- gas-phase AlH(CH$_{3}$)$_{2}$ + SiCl$_{4}$ ligand-exchange product complex before dissociation into AlH(CH$_{3}$)Cl and SiCl$_{3}$CH$_{3}$, 2S+1 = 1: PW6B95-D3(BJ)//ωB97X-D3(BJ) (remark: not checked against measurements) enthalpy at 298 K relative to the separated reactants -133.2 kJ/mol
- atomic F adsorbed on bare wurtzite ZnO(10-10), coverage 0.75 per nm²: r2SCAN+rVV10 (remark: a self-trapped state could be lower; the gap nearly closes, so it's sensitive to the cell and method) nonlocal dispersion term of the adsorption energy -0.06 eV, zero-point energy change on adsorption 0.05 eV, highest harmonic wavenumber of the adsorbate 415 cm-1
- Langmuir–Hinshelwood step cyclo[CCCH$_{2}$CH$_{2}$CHCHCH$_{2}$CH](a) + O(a) → cyclo[CCCH$_{2}$CH$_{2}$CCHCH$_{2}$CH](a) + OH(a) over Ru(0001): harmonic transition-state theory on RPBE//rev-vdW-DF2 log10 of the forward rate constant in s⁻¹ (200 °C, per site at unit coverages) -1.2, log10 of the forward rate constant in s⁻¹ (300 °C, per site at unit coverages) 1.4, log10 of the forward rate constant in s⁻¹ (400 °C, per site at unit coverages) 3.2, log10 of the backward rate constant in s⁻¹ (300 °C, per site at unit coverages) 5.6
- amorphous indium gallium oxide with an atomic In:Ga ratio of 1:1, O atom (bonded to 2 In and 2 Ga; 3.13 Å from the defect) at an O vacancy (charge +2; the missing O was bonded to 2 In and 1 Ga; nearest metals Ga at 2.5 Å, In at 2.5 Å, In at 2.6 Å, Ga at 2.7 Å and In at 3.4 Å): r2SCAN (remark: such values missed their lab check; a learned potential made the glass) quadrupole coupling C_Q of ¹⁷O -2.04 MHz, field-gradient asymmetry η 0.48
- zinc-blende InP in F-43m, Si on P's site, charge -1: HSE06 on-site force constant of Si (in any direction) 12.0 eV/Å²
- uncovered TiN(100) compared with amorphous SiO$_{2}$ having an OH density of 4.1 nm⁻², initial uptake of (1-ethyl-1,4-cyclohexadiene)(ethylbenzene)ruthenium after the inhibitor 3-hexyne (100 Pa; a layer with a one-molecule gap in each cell wherever it stays), p$_{precursor}$ = 10 Pa: transition-state theory on optB88-vdW//r2SCAN+rVV10 (no better than guessing on published processes) (remark: r2SCAN+rVV10 missed its lab check on sticking probabilities; first steps on ideal surfaces, not a film's selectivity; one patch of a glass that a learned potential made; the limits are for a further step that takes 1 s or no time; the reference surface relaxed to a lower form; the slab has a lower form; this approach missed its lab check on selectivity; uptake on SiO2 is rough; uptake on TiN(100) is rough) lower limit of log10 of the uptake rate on TiN(100) over that on SiO2 (250 °C) -15.1, lower limit of log10 of the uptake rate on TiN(100) over that on SiO2 (350 °C) -13.5, upper limit of log10 of the uptake rate on TiN(100) over that on SiO2 (250 °C) -10.6, upper limit of log10 of the uptake rate on TiN(100) over that on SiO2 (350 °C) -7.7
- amorphous In-Ga-Zn oxide (In:Ga:Zn = 1:1:2), O atom (neighbours Ga at 1.83 Å (which has 3 O), Ga at 1.84 Å (4 O), Zn at 2.05 Å (4 O); 3.64 Å from the defect) at an O vacancy (charge +1; the missing O was bonded to 1 In, 1 Ga and 2 Zn; nearest metals Zn at 2.2 Å, Ga at 2.3 Å, In at 2.5 Å, Zn at 2.7 Å and Zn at 2.9 Å): r2SCAN (remark: not checked against measurements; a learned potential made the glass; this form is never the stable one in HSE06) isotropic ¹⁷O hyperfine coupling -61.0 MHz, principal ¹⁷O hyperfine value (smallest in size) -44.3 MHz, principal ¹⁷O hyperfine value (middle in size) -44.6 MHz, principal ¹⁷O hyperfine value (largest in size) -94.2 MHz
- amorphous SiO$_{2}$ surface bearing 4.1 OH groups per nm², tetrakis(tert-butoxo)hafnium adsorbed on a full inhibitor layer of acetic acid (bound by AcOH + OH* → C2H3O2* + H2O; 3.4 per nm²), cell footprint 1.45 nm², gas pressure set to 10 Pa: transition-state theory on r2SCAN+rVV10 (remark: not checked against measurements; one patch of a glass that a learned potential made; the slab has a lower form; with estimated vibrations) log10 of the equilibrium fractional coverage by the intact molecule, ignoring reactions (250 °C) -7.4
- lutetium-doped wurtzite GaN (8.33% of cation sites), (0001) film, ε$_{xx}$ = ε$_{yy}$ = +2%, single SQS cell (Ga$_{44}$Lu$_{4}$N$_{48}$): LDA (remark: not checked against measurements) static permittivity perpendicular to c (at fixed strain) 10.62, static permittivity along c (at fixed strain) 11.86
- gas-phase reaction SiF3(SMe) → SiF3 + SMe: r2SCAN-D4//PBE0-D3(BJ) (remark: not checked against measurements) bond dissociation enthalpy at 298 K 370.3 kJ/mol
- monoclinic hafnium oxide, Na-on-Hf substitution: DD-RSH-CAM distance from the Na atom to its nearest neighbour, O (charge +1) 2.03 Å, displacement of the Na atom from the lattice site (charge +1) 0.66 Å, distance from the Na atom to its nearest neighbour, O (charge 0) 2.13 Å, displacement of the Na atom from the lattice site (charge 0) 0.29 Å, distance from the Na atom to its nearest neighbour, O (charge -1) 2.18 Å, displacement of the Na atom from the lattice site (charge -1) 0.20 Å
- gas-phase dissociative ionization e⁻ + SnMe2(NH2) → SnMe(NH2) + CH3⁺ + 2 e⁻: B2GP-PLYP-D3(BJ)//ωB97X-D3(BJ) (remark: not checked against measurements) thermochemical threshold energy at 0 K 10.91 eV
- amorphous indium gallium oxide with an atomic In:Ga ratio of 1:2, Ga atom (bonded to 5 O; 3.97 Å from the defect) at an O vacancy holding two H (charge 0; as two H on metals; the missing O was bonded to 4 Ga; nearest metals Ga at 1.6 Å, Ga at 2.1 Å, Ga at 2.3 Å, Ga at 2.3 Å and Ga at 3.2 Å): HSE06 on r2SCAN geometries (remark: such values missed their lab check; a learned potential made the glass) quadrupole coupling C_Q of ⁷¹Ga -19.1 MHz
- c-silicon, As–Pt defect pair (As$_{Si}$–Pt$_{Si}$), charge 0, spin 1/2, about Cs symmetry, nucleus: Si with 3 Si at 2.34 to 2.36 Å and 1 As at 2.38 Å, 3.88 Å from the atom with the most spin, mean of 2 alike: PBEsol on HSE06 geometries net spin on the atom (in its Voronoi cell) 0.016 electrons
- reaction SnHBr$_{2}$(g) → SnHBr(g) + Br(g): r2SCAN-D4//ωB97X-D3(BJ) (remark: not checked against measurements) bond dissociation energy at 0 K 2.16 eV
- fluorosilicate glass (SiOF) with 7% F (modelled as Si36F8O68), reaction Si-O + HF → Si-F + H-O of one molecule with one Si-O bond, at one 1.62 Å bond picked as typical, with the attacked Si bonded to 4 O, and the leaving O to 2 Si at an angle of 142° to the bond: PBE0-D3(BJ) on r2SCAN+rVV10 geometries (remark: the glass is a bond-switching model) computed gap of the cell at Γ (before the molecule comes) 8.47 eV, computed gap of the cell at Γ (with the molecule beside it, before it reacts) 8.45 eV, computed gap of the cell at Γ (at the transition state) 8.38 eV, computed gap of the cell at Γ (in the product) 8.43 eV